{"compound": "Si30C10O55H30 supercell representing OSG (SiCOH) with 1 terminal methyl per 3 Si", "system": "one Xe atom, at one cell's lowest site, centred 2.55 Å from the nearest atom of the undisturbed glass, closest contact Xe to H 3.04 Å, at rest", "method": "r²SCAN+rVV10", "remark": "the glass is a bond-switching model", "ω_harm of the guest (highest mode, fixed host) [1/cm]": 60, "harmonic wavenumber ν̃ of the 2nd highest guest mode in a rigid glass matrix [1/cm]": 40, "3rd highest guest harmonic frequency in the frozen-host approximation [1/cm]": 30}
{"compound": "porous low-k organosilicate glass (SiCOH) with two methyl groups per three Si atoms (simulated as Si27C18O45H54)", "system": "one CH4 molecule, at one cell's lowest site, centred 2.55 Å from the nearest atom of the undisturbed glass, closest contact H to H 2.34 Å, at rest", "method": "r²SCAN+rVV10", "remark": "the glass is a bond-switching model", "ω_harm of the guest (highest mode, fixed host) [1/cm]": 3150, "harmonic wavenumber ν̃ of the 2nd highest guest mode in a rigid glass matrix [1/cm]": 3140, "3rd highest guest harmonic frequency in the frozen-host approximation [1/cm]": 3130, "4th highest harmonic normal-mode frequency of the gas species with the glass network fixed [1/cm]": 3010, "5th highest harmonic normal-mode frequency of the gas species with the glass network fixed [1/cm]": 1550, "6th highest harmonic normal-mode frequency of the gas species with the glass network fixed [1/cm]": 1540}